Simulation summary

compound	case	method	remark	result
(100) face of β-ZrF₄	ligand transfer F* + TiCl4 → Cl* + TiFCl3, which hands Cl to a top Zr atom (originally bonded to 6 F), surface unit cell of 1.54 nm²	r2SCAN+rVV10	the saddle may be that of another motion	interatomic Cl-Zr distance in the activated complex (bond made by the reaction) 2.35 Å; interatomic Ti-F distance in the activated complex (bond made by the reaction) 1.90 Å; r(Ti-Cl) at the TS, bond broken 3.76 Å; r(F-Zr) at the TS, bond broken 2.23 Å; lower bound on the imaginary-mode wavenumber of the transition state 66 cm-1
pristine monoclinic ZrO₂(1̄11)	ligand transfer O* + NbCl5 → O-NbCl4* + Cl*, which hands Cl to a top Zr atom (originally bonded to 6 O), surface unit cell of 1.33 nm²	r2SCAN+rVV10	-	interatomic Cl-Zr distance in the activated complex (bond made by the reaction) 2.47 Å; interatomic Nb-O distance in the activated complex (bond made by the reaction) 1.81 Å; r(Nb-Cl) at the TS, bond broken 3.36 Å; lower bound on the imaginary-mode wavenumber of the transition state 74 cm-1